Simulation summary

Task: estimate the HSE06-D3(BJ)//r²SCAN+rVV10 result for the etch step (*O)HfF3 + HF(g) → *OH + HfF4(g) (HF breaking the last Hf-O back bond; once the site has reacted with 2 HF; Hf in place of the reacting Si atom; the site also has a dative bond to *OH) on SiO₂(101) surface in the α-cristobalite phase with a silanol number of 4.9 OH/nm² (single silanols) (simulation cell of 1.63 nm²) (remark: r2SCAN+rVV10 missed its lab check on barriers; the reference surface relaxed to a lower form).
Answer: barrier height ΔE‡ above the adsorbed pre-reaction complex 0.67 eV, ΔE‡ measured from the separated reactants -0.03 eV, reverse activation energy relative to the adsorbed products 0.55 eV and overall energy barrier (largest increase from any state to a subsequent one, including desorption) 1.67 eV

Q: What does r²SCAN+rVV10 give for wurtzite AlN with 16.7% In on the cation sublattice ((0001) epitaxial film, biaxial strain of -1%, alloy modelled by one Al₄₀In₈N₄₈ SQS, spatially uniform P reversal passing through hexagonal BN-like layers)?
A: The average anion displacement during polarization switching, measured against the cations is 1.255 angstrom and the effective charge per anion over the polarization reversal path is -2.94 e.

Task: estimate the r²SCAN-D4//ωB97X-D3(BJ) result for gaseous RhH (name: rhodium monohydride) (remark: the singlet is spin-contaminated, so the true gap may differ much).
Answer: E(singlet) − E(triplet) 0.29 eV

Task: estimate the HSE06 result for Al on the Hf site of an amorphous HfO₂ film stacked between Pt(111) electrodes (site in the amorphous HfO₂ film with 7 O bonds, 9.0 Å from the electrode's outermost plane at interface 2, 9.9×10¹³ cm⁻²) (remark: one site in one model; the defect moves or rebonds away from this site; run without spin).
Answer: defect charge state in electronic equilibrium with the electrode -1 e, number of electrons transferred from the defect to the electrode (Bader) -0.42, nearest-neighbor distance of the Al atom, to O 1.79 angstrom and net Bader charge of the Al atom 2.57 e

Q: What does HSE06 give for the S_O defect in monoclinic hafnium dioxide [P2₁/c] (charge +1, spin 1/2, on the O site with 3 Hf at a mean 2.08 Å, about C1 symmetry, nucleus: O with 3 Hf at 2.07 to 2.14 Å, 2.58 Å from the atom with the most spin) (remark: this charge is never the stable one)?
A: The isotropic ¹⁷O HFCC is -5.72 MHz, the electron–nuclear dipolar coupling constant T for ¹⁷O (A∥ = A_iso + 2T) is -4.39 MHz, the quadrupolar coupling constant χ of oxygen-17 is -1.37 MHz, the asymmetry parameter η is 0.85, the ∫(ρ↑ − ρ↓) dV over the atom's Voronoi cell is 0.025 electrons and the atomic s spin population ρs (PAW sphere) is 0.001 electrons.

Q: What does transition-state theory on r²SCAN+rVV10 (no better than guessing on published processes) give for the initial uptake of dichlorobis(cyclopentadienyl)hafnium with no inhibitor on amorphous Si3N4 with 4.3 NH2 and 4.3 NH per nm² versus amorphous SiO2 with 4.1 OH per nm² (precursor at 10 Pa) (remark: this method missed its lab check on sticking probabilities; first steps on ideal surfaces, not a film's selectivity; one patch of a glass that a learned potential made; the limits are for a further step that takes 1 s or no time; the reference surface relaxed to a lower form; the slab has a lower form; this approach missed its lab check on selectivity; uptake on SiO2 may be too low)?
A: The lower limit of the base-10 logarithm of the rate of uptake on Si₃N₄ relative to that on SiO₂ at 150 °C is -8.2 and the upper limit of log10 of the uptake rate on Si₃N₄ over that on SiO₂ at 150 °C is -6.1.

Task: estimate the ωB97M-V//ωB97X-D3(BJ) result for the gas-phase dissociative ionization e⁻ + Ir(EtCp)(CO) → Ir(CO) + EtCp⁺ + 2 e⁻ (remark: not checked against measurements; a ground state's spin is unsure).
Answer: reaction threshold energy from thermochemistry at 0 K 11.13 eV

Q: What does ωB97M-V//ωB97X-D3(BJ) give for gaseous ScCl2I (name: dichloroiodoscandium)?
A: The I 5p component of the MO emptied upon vertical ionization is 90 %, the Cl 3p component of the MO emptied upon vertical ionization is 5 %, the Sc 3d component of the MO emptied upon vertical ionization is 4 % and the root-mean-square (RMS) radius of the orbital from which the electron is removed in vertical ionization is 1.7 angstrom.

Task: estimate the LAK on r²SCAN geometries result for a Ga atom (bonded to 4 O; 3.00 Å from the defect) at an O vacancy (charge 0; the missing O was bonded to 1 Ga and 2 Zn; nearest metals Ga at 1.4 Å, Zn at 1.8 Å, Zn at 1.9 Å, Ga at 2.9 Å and Ga at 3.0 Å) in a-InGaZnO₄ (cooling rate 3 K/ps) (remark: such values missed their lab check; a learned potential made the glass).
Answer: gallium-71 quadrupolar coupling C_Q 20.4 MHz

Q: What does PBEsol give for Au₂Lu [I4/mmm] (crystal structure from r2SCAN)?
A: The G/A (ballistic) across (001) is 0.489 ×10¹⁵ S/m², the G/A (ballistic) across (100) is 0.457 ×10¹⁵ S/m², the G/A (ballistic) across (110) is 0.485 ×10¹⁵ S/m², the G/A (ballistic) across (101) is 0.479 ×10¹⁵ S/m² and the G/A (ballistic) across (111) is 0.484 ×10¹⁵ S/m².

Task: estimate the transition-state theory on ωB97M(2)//PBE0-D3(BJ) result for the gas-phase reaction SiH4 → SiH2 + H2 (remark: not checked against measurements).
Answer: log10 of the first-order rate coefficient at the high-pressure limit, in s⁻¹, at 200 °C -12.8, log10 of the first-order rate coefficient at the high-pressure limit, in s⁻¹, at 300 °C -8.0 and log10 of the first-order rate coefficient at the high-pressure limit, in s⁻¹, at 400 °C -4.6

Q: What does r²SCAN+rVV10 give for the reaction SiCl3* → SiCl2* + Cl* (decomposition of an adsorbed fragment; the group's Cl moves to a surface Ge atom that is two bonds from its site, and its Si atom bonds to a surface Ge atom that is two bonds from its site) at the two atoms of one dimer (Ge-SiCl3 and Ge-Cl) on Ge-terminated Si(001)-(2×1), clean apart from the reaction site, with Ge as the top atomic layer (A = 2.36 nm² per surface cell) (remark: not checked against measurements; a state with two lone dangling bonds may have a lower, spin-polarized form)?
A: The reaction energy is 0.27 eV.

Task: estimate the harmonic transition-state theory on optB88-vdW//rev-vdW-DF2 result for MoO₂Cl₂* → MoO₂Cl* + Cl* on Mo(321) already carrying 10.8 × 10¹⁴ O adatoms/cm² (in-plane cell area 1.11 nm²) (remark: the same calculation in rev-vdW-DF2 missed its lab check on clean surfaces' barriers; the layer rearranges into a higher form than its reference, and a lower one may exist; an adsorbed state may be short-lived; may be too fast, as any rise to the separated fragments isn't counted; further bonds break past the saddle).
Answer: log10 of the forward rate constant in s⁻¹ at 200 °C 11.1, log10 of the forward rate constant in s⁻¹ at 300 °C 11.4 and log10 of the forward rate constant in s⁻¹ at 400 °C 11.6

Task: estimate the rev-vdW-DF2 with HSE06 band edges result for the Ti_Zr defect in ferroelectric orthorhombic zirconium oxide (atoms exchanged with reservoirs of the pure elements) (remark: not checked against measurements).
Answer: defect formation energy E^f for a mid-gap Fermi level 1.64 eV and favoured charge state with the Fermi energy at the middle of the band gap 0.00 e

Q: What does r²SCAN give for an O atom (bonded to 4 In; to 3 In without the defect; 3.67 Å from the defect) at an O vacancy holding one H (charge -1; as H on metal; the missing O was bonded to 1 In and 2 Ga; nearest metals Ga at 1.8 Å, In at 2.0 Å, Ga at 2.7 Å, Ga at 3.0 Å and Ga at 3.5 Å) in amorphous InGaO_x (In/Ga = 3/1) (remark: not checked against measurements; a learned potential made the glass; it may ionize in a larger cell; metals trap two of the electrons, and in HSE06 such forms are almost never as stable as charge +1; without the cell's charged background, about 0.2 eV higher per unit of positive charge; with the core hole its sign may differ)?
A: The initial-state O 1s core-level shift (CLS) from the mean O binding energy in the defect-free film is -0.50 eV and the ΔEB(O 1s, initial state) with respect to the same site in the defect-free cell is -0.09 eV.

Q: What does r²SCAN give for the N_O defect in a-In-Ga-Zn-O with a cation ratio of In:Ga:Zn = 4:2:3 (oxygen position formerly bound to one zinc (1.94 Å) and three indium atoms (2.12, 2.24, 2.28 Å)) (remark: a learned potential made the glass; not checked against measurements, and a related check on crystals missed; a single hole may be bound too weakly; one site in one model)?
A: The (+/0) donor level below the conduction band is 0.65 eV, the (0/-) acceptor level below the conduction band is 0.63 eV, the (+/0) donor level above the valence band is 0.37 eV and the (0/-) acceptor level above the valence band is 0.40 eV.

Task: estimate the transition-state theory on optB88-vdW//r²SCAN+rVV10 result for the reaction O-H* + SiH3(nBu) → O-SiH2(nBu)* + H2 (SiH3(nBu) = butylsilane) on amorphous Al₂O₃ surface with an OH density of 7.2 nm⁻² (lateral cell area 1.11 nm², under 10 Pa of gas) (remark: r2SCAN+rVV10 missed its lab check on sticking probabilities; a higher saddle may lie on the way; includes a surface proton's move; one patch of a glass that a learned potential made; the slab has a lower form).
Answer: Arrhenius Ea of the reaction from the adsorbed state at 250 °C 0.90 eV and log10 of the forward rate constant from the adsorbed state (s⁻¹) at 250 °C 2.3

Q: What does ωB97M-V//PBE0-D3(BJ) give for the gas-phase reaction AlMe2Br → AlMeBr + Me (remark: not checked against measurements)?
A: The reaction enthalpy for bond cleavage at 298 K is 352.9 kJ/mol, the free energy change ΔG for the reaction at 298 K, 1 bar is 308 kJ/mol, the free energy change ΔG for the reaction at 500 K, 1 bar is 276 kJ/mol and the free energy change ΔG for the reaction at 700 K, 1 bar is 245 kJ/mol.

Task: estimate the PBEsol result for polar orthorhombic (Pca21) Hf0.5Zr0.5O2 with Y on 6.25% of the cation sites and compensating vacancies on 1.56% of the O sites ((001) film at -1% biaxial strain, one quasi-random Hf15Zr15Y2O63 cell, single domain, axis 1 the long one and 3 along the polarization as counted from fluorite) (remark: not checked against measurements).
Answer: stiffness tensor element c11 393 GPa, stiffness tensor element c22 378 GPa, stiffness tensor element c33 384 GPa, stiffness tensor element c23 135 GPa, stiffness tensor element c13 129 GPa and stiffness tensor element c12 171 GPa

Task: estimate the HSE06-D3(BJ)//r²SCAN+rVV10 result for the reaction Ru(tmm)(CO)3 → Ru(tmm)(CO)2* + CO (Ru(tmm)(CO)3 = tricarbonyl(trimethylenemethane)ruthenium) on amorphous Si₃N₄ functionalized with fluorine at 4.3 atoms/nm² and NH at 4.3 groups/nm² (A = 1.16 nm² per cell) (remark: not checked against measurements; its edge-sharing tetrahedra may be unusually reactive; one patch of a glass that a learned potential made; the slab has a lower form).
Answer: ΔEr for forming the adsorbed products from the non-interacting reactants 0.51 eV, overall reaction energy, separated reactants to separated products 0.72 eV and energy of desorption of the volatile product 0.21 eV

Q: What does r²SCAN give for the Co_C defect in 4H-carborundum [P6₃mc] (4H polytype, Co displaced from the quasi-cubic C site into a vacancy-interstitial-like configuration, q = +1)?
A: The Co–Si distance (4th nearest Si among the neighbors of Co and of its original site) is 2.99 angstrom and the k_stretch(Co–Si) for the 4th closest Si to Co among those adjacent to it or to its initial site is -3.2 eV/Å².

Task: estimate the DLPNO-CCSD(T)/CBS//B3LYP-D4 plus ωB97M-V/SMD solvation result for the aqueous oxidation of the Si-Sb bond of SiH2(OH)-SbH2 (a cluster model of antimony-doped silicon) by HO2⁻ (3 further explicit waters, etchant at 1 mol/L, multistep oxidation) (remark: this method missed its lab check).
Answer: G(reactant complex) − G(separated reactants) at 25 °C -12.2 kJ/mol, free energy of the Si–O bond-forming transition state TS1 relative to the isolated reactants at 25 °C 24.4 kJ/mol, Gibbs free energy of the intermediate (adduct) relative to the separated reactants at 25 °C -9.6 kJ/mol, Gibbs free energy change from the free reactants to the second transition state (Sb–O bond forms as the Si–Sb and O–O bonds break) at 25 °C 8.3 kJ/mol and relative Gibbs energy of the post-reaction complex (25 °C, separated reactants as zero) -428.6 kJ/mol

Q: What does HSE06 ΔSCF give for a Ge atom (bonded to 1 H at 1.51 Å and 3 O at 1.75 to 1.77 Å; 5.9 Å into the amorphous GeO2 from the interface) in a stack of GeO₂/Ge(111) interface (remark: atoms' shifts narrowly missed their lab check; one small model of the interface; includes this model's interface dipole)?
A: The germanium 2p binding energy minus its average over the interior of the Ge layer is 2.05 eV.

Task: estimate the ωB97M-V//ωB97X-D3(BJ) result for gaseous TaH2Cl (name: chlorodihydridotantalum) (remark: not checked against measurements; a ground state's spin is unsure).
Answer: adiabatic electron affinity 1.03 eV and first VDE of the corresponding monoanion 1.28 eV